Simulation summary

compound; symmetry; system; method; remark; result; experiment
Li2HCl; R-3m; under biaxial strain of +3% in the (0001) plane, other dimensions fixed; DFT (PBEsol); without LO-TO splitting; highest zone-center phonon 717 cm-1; -
Ta2AlC MAX phase; -; at a pressure of 15 GPa; r²SCAN+SOC; -; computed band gap 0.0 eV; Ta2AlC (211 MAX phase, P63/mmc) at ambient pressure: band gap = 0 eV (a metal, no gap)
Nb2Re2S5Te3; P3m1; -; r²SCAN+D3(BJ); -; "lattice constant a 3.372 Å; lattice constant c 25.10 Å; density 7.399 g/cm³; mean distance to the nearest neighbour 2.534 Å; shortest distance from Re to its first shell of neighbours 2.380 Å; longest distance from Re to its first shell of neighbours 2.690 Å"; -
Co2NiAg3; P3m1; under biaxial strain of -1% in the (0001) plane; PBEsol+DMFT; -; "largest lasting moment of a d shell in the paramagnet 1.528 μB; largest instantaneous moment of a d shell 1.837 μB; mass enhancement of the quasiparticles 4.030"; -
Cr3NbHf2N6; P3m1; -; DFT (PBEsol); -; magnetic moment 0.6 μB/atom; -
CsRbHgTe; P-43m; -; hybrid DFT (HSE06); -; volume 44 Å³/atom; -
Hf2CrNi; P4/mmm; -; DFT (PBEsol); -; volume 16 Å³/atom; -
MgPd4Au4; I4/mmm; -; SCAN; doubtful: it includes the strain energy of another functional's geometry; formation energy -0.3 eV/atom; -